{"formula": "trigonal Sc3Ir2Ni", "sg": "P-3m1", "case": "substitutional palladium impurity at the iridium site (site 2 of 3), 1 in 12", "xc": "HSE", "N(E) within ~0.4 eV of EF [states/eV per atom]": 0.404}
{"formula": "triclinic Sr3AuSn3", "sg": "P-1", "xc": "EV93", "N(E) within ~0.4 eV of EF [states/eV per atom]": 0.312}
{"formula": "rhombohedral Ti3Ni4", "sg": "R-3", "case": "substitutional beryllium impurity at the nickel site (14-fold site), 1 in 16", "xc": "MS-PBEl", "N(E) within ~0.4 eV of EF [states/eV per atom]": 0.782}
{"formula": "cubic Ba2RuIrGa6", "sg": "Fm-3m", "case": "substitutional aluminum impurity at the gallium site, 1 in 24", "xc": "r²SCAN", "N(E) within ~0.4 eV of EF [states/eV per atom]": 0.351}
{"formula": "LaFe5Al7", "sg": "C2", "xc": "r²SCAN", "N(E) within ~0.4 eV of EF [states/eV per atom]": 0.499, "spin polarization near EF [%]": -27.86, "maximum atom-resolved spin moment [Bohr magnetons]": 2.607}
{"formula": "rhombohedral SrAg2Zn", "sg": "R-3m", "case": "neutral missing zinc atom, 32-atom cell", "xc": "DFT-LDA", "N(E) within ~0.4 eV of EF [states/eV per atom]": 0.415}
{"formula": "hexagonal TiNiC", "sg": "P-62m", "case": "neutral missing carbon atom (next to 3 Ni and 6 Ti), 27-atom cell", "xc": "r²SCAN", "N(E) within ~0.4 eV of EF [states/eV per atom]": 0.547}
{"formula": "tetragonal TiNi12", "sg": "I4/mmm", "xc": "GGA-PBEsol", "N(E) within ~0.4 eV of EF [states/eV per atom]": 1.598, "spin polarization near EF [%]": -38.87, "maximum atom-resolved spin moment [Bohr magnetons]": 0.478}
{"formula": "Ca2FeN2", "sg": "C2/m", "case": "S substituting for N (next to 2 Fe), 1 in 12", "xc": "GGA-PBEsol", "remark": "not the ground state", "N(E) within ~0.4 eV of EF [states/eV per atom]": 0.386, "spin polarization near EF [%]": 1.10, "cell spin magnetic moment [Bohr magnetons]": 10.82, "maximum atom-resolved spin moment [Bohr magnetons]": 1.442}
{"formula": "monoclinic Ti4CoPt3Si4", "sg": "Pm", "case": "substitutional nickel impurity at the platinum site (site 2 of 3), 1 in 6", "xc": "HSE", "N(E) within ~0.4 eV of EF [states/eV per atom]": 0.343}
{"formula": "rhombohedral Au6Si", "sg": "R-3", "xc": "DFT-LDA", "N(E) within ~0.4 eV of EF [states/eV per atom]": 0.294}
{"formula": "trigonal Nb2V2CN3", "sg": "P3m1", "case": "neutral interstitial nitrogen, 32-atom cell", "xc": "GGA-PBEsol", "N(E) within ~0.4 eV of EF [states/eV per atom]": 0.385}
{"formula": "SrRhGe2Si", "sg": "I4mm", "case": "neutral Si vacancy, 45-atom cell", "xc": "r2SCAN+SOC", "N(E) within ~0.4 eV of EF [states/eV per atom]": 0.364}
{"formula": "SrMg6Sn2", "sg": "P4/mmm", "xc": "DFT-LDA", "remark": "doubtful", "N(E) within ~0.4 eV of EF [states/eV per atom]": 0.372}
{"formula": "NiGe", "sg": "P4/nmm", "case": "Fe substituting for Ni, 1 in 16", "xc": "r²SCAN", "N(E) within ~0.4 eV of EF [states/eV per atom]": 0.277}
{"formula": "Pt3Ni5", "sg": "C2/m", "case": "Fe substituting for Ni (next to 9 Ni and 3 Pt), 1 in 15", "xc": "DFT-LDA", "N(E) within ~0.4 eV of EF [states/eV per atom]": 1.449, "spin polarization near EF [%]": -45.85, "cell spin magnetic moment [Bohr magnetons]": 14.55, "maximum atom-resolved spin moment [Bohr magnetons]": 2.851}